Computed values

compound & system & method & remark & lowest segregation energy relative to the same kind of site in bulk RuAl (negative if bound) [eV] \\
\hline
interstitial C at the Σ3 (111)[1-10] STGB in CsCl-structured RuAl & 1.62 at/nm² of solute & RPBE & not checked against measurements; the solute's site lies off the boundary plane & 0.33 \\